| Formula | Case | Theory | Remark | Result |
|---|---|---|---|---|
| reaction Al(N(CH3)2)I* → AlI* + N(CH3)2* on Al/Cu-terminated θ-CuAl2(101) | - | RPBE//rev-vdW-DF2 | - | intrinsic activation energy of the surface step, from the adsorbed reactant 0.51 eV |
| the reaction Ru(EtCp)(dmpd)* → Ru(cyclo[C(CH2CH3)CCHCHCH])(dmpd)* + H* on Ru(10-15) precovered with 5.9 NH per nm² | 1.69 nm² cell, dmpd: 2,4-dimethylpentadienyl | rev-vdW-DF2 | this method missed its lab check on clean surfaces' barriers; the layer rearranges into a higher form than its reference, and a lower one may exist; the search may have missed a lower arrangement of the layer | intrinsic activation energy of the surface step, from the adsorbed reactant 0.93 eV; TS energy vs. gas-phase reactant -1.11 eV |